{"compound": "BiCmV6O18", "space_group": "P1, triclinic", "method": "r2SCAN meta-GGA", "modulus of rigidity (G) [GPa]": 19, "modulus of elasticity in tension [GPa]": 47}
{"compound": "Ta2S", "space_group": "P4/nmm, tetragonal", "method": "r2SCAN+D4", "magnetization M [Bohr magnetons per atom]": 0.00}